PbZnO2 in Pnnm, (100) surface
functional: r2SCAN
ionization potential (IP): 4.99 eV

CaInP12ON21 in P2_1/m, monoclinic
functional: r²SCAN+rVV10
G: 107 GPa
Young's modulus E: 265 GPa

Ti4GeC2O in R-3m, rhombohedral
functional: r2SCAN
ΔE_f: -1.39 eV/atom

LaTi3VN5 in Pmmn
functional: PBEsol
G: 126 GPa
Young's modulus E: 322 GPa

CoSc2SbI2 in P3m1, trigonal, ISPIN = 1
functional: r²SCAN+rVV10
calculated density: 5.27 g/cm3
cohesive energy of the solid: 4.09 eV/atom

Hf12O23 in Cm, monoclinic
functional: r2SCAN
B_0: 185 GPa

BSCl(0001) surface in P321, trigonal
functional: r²SCAN+rVV10
ionization potential (IP): 6.05 eV

SrCa4O5 in C2/m, monoclinic
functional: HSE06
calculated energy band gap: 5.16 eV